Calculated properties

Crystal, Case, Theory, Remark, Total spin-up minus spin-down population of the Si atoms [electrons], Total spin-up minus spin-down population of the Ti atoms [electrons]
diamond cubic silicon, "substitutional Ti dopant, charge -1, spin 1/2, about D2d symmetry", r²SCAN on HSE06 geometries, sensitive to the k-mesh, 0.41, 0.59